Calculated properties

With HSE06, we obtain for Ni5ZrO4(BO3)2 [No. 26] (remark: the magnetic order is undecided) a highest magnetic moment on any atom of 1.69 μB, a magnetic polarization J of 0.13 T and a FM stabilisation energy against the most favourable competing order of -16 meV per magnetic atom.
With HSE06, we obtain for Ni2O3 [No. 43] a highest magnetic moment on any atom of 0.94 μB, a magnetic polarization J of 0.53 T and a FM stabilisation energy against the most favourable competing order of 2 meV per magnetic atom.
Calculations on Bi2NiHfO6 [Pc] with r2SCAN+U+rVV10 yield a highest magnetic moment on any atom of 1.68 μB, a magnetic polarization J of 0.00 T and a FM stabilisation energy against the most favourable competing order of -38 meV per magnetic atom.
Calculations on Ni3GeS5 [No. 166] with r2SCAN+rVV10 yield a highest magnetic moment on any atom of 1.37 μB.
Calculations on In2IrO6 [No. 136] with r²SCAN yield a highest magnetic moment on any atom of 0.38 μB, a magnetic polarization J of 0.00 T and a FM stabilisation energy against the most favourable competing order of -18 meV per magnetic atom.
With r2SCAN+U, we obtain for CoNbF6 [No. 87] a highest magnetic moment on any atom of 2.60 μB, a magnetic polarization J of 0.00 T and a FM stabilisation energy against the most favourable competing order of -3 meV per magnetic atom.
Calculations on La6Co5GeC5 [No. 47] with r²SCAN yield a highest magnetic moment on any atom of 1.43 μB, a magnetic polarization J of 0.00 T, an absolute spin polarisation at the Fermi level of 0.00 % and a FM stabilisation energy against the most favourable competing order of -111 meV per magnetic atom.
Calculations on FeVS3 [No. 161] with r²SCAN yield a highest magnetic moment on any atom of 3.48 μB, a magnetic polarization J of 0.00 T, an absolute spin polarisation at the Fermi level of 0.00 % and a FM stabilisation energy against the most favourable competing order of -103 meV per magnetic atom.
With r2SCAN+rVV10, we obtain for CoRu2S6 [No. 14] a highest magnetic moment on any atom of 1.13 μB, a magnetic polarization J of 0.09 T, an absolute spin polarisation at the Fermi level of 98 % and a FM stabilisation energy against the most favourable competing order of 25 meV per magnetic atom.
With r2SCAN+U, we obtain for Fe2OF4 [No. 51] a highest magnetic moment on any atom of 4.01 μB, a magnetic polarization J of 0.00 T and a FM stabilisation energy against the most favourable competing order of -167.3 meV per magnetic atom.
With r2SCANh, we obtain for CuOsO3 [No. 98] a highest magnetic moment on any atom of 1.05 μB and a magnetic polarization J of 0.00 T.
Calculations on TiNb2Co4Zn [No. 123] with PBEsol yield a highest magnetic moment on any atom of 0.91 μB, a magnetic polarization J of 0.41 T, an absolute spin polarisation at the Fermi level of 49 % and a FM stabilisation energy against the most favourable competing order of 10 meV per magnetic atom.